We ran GGA-PBEsol on Mg2Sn2P3As [C2, #5] and found that its formation energy is -0.3 eV per atom.
We ran optB86b-vdW on NbZn2Al [P4/mmm, #123] and found that its formation energy is -0.3 eV per atom.
We ran HSE on ScHf2N [Cmmm, #65] and found that its formation energy is -0.9 eV per atom.
We ran PET-OMat-S (machine-learned potential) on Zr3Bi [P6_3/mmc, #194] and found that its formation energy is -0.2 eV per atom.
When Ta2Au2In [I4/mmm, #139] is calculated with vdW-DF-cx (remark: doubtful: it includes the strain energy of another functional's geometry), the formation energy is 0.0 eV per atom.
When HfTaNi2Ge4 [P4mm, #99] is calculated with HSE, the formation energy is -0.4 eV per atom.
We ran vdW-DF on SrZnO2 [R-3m, #166] and found that its formation energy is -2.3 eV per atom.
We ran AM05 on Mg2NbAg3 [P4/mmm, #123] and found that its formation energy is 0.0 eV per atom.
We ran PET-MAD-S 1.6 (machine-learned potential) on HfTaMo4 [Cmmm] and found that its formation energy is -0.1 eV per atom.
We ran GGA-PBEsol on Ti6ReMoNi4 [I4/mmm] and found that its formation energy is -0.4 eV per atom.
When Ga2B2AsPSb2 [C2] is calculated with r²SCAN, the formation energy is 0.0 eV per atom.
When HfFeIrZn [F-43m] is calculated with MACE-MPA-0 (machine-learned potential), the formation energy is -0.4 eV per atom.
We ran r²SCAN on Al3B3As4Sb2 [P3m1, #156] and found that its formation energy is 0.0 eV per atom.
We ran r²SCAN on InAl3As3N [Pm] and found that its formation energy is -0.5 eV per atom.
We ran N12 on HfMoWC2 [R3m, #160] and found that its formation energy is -0.3 eV per atom.
We ran SCAN on TaVMoRu [F-43m, #216] and found that its formation energy is -0.4 eV per atom.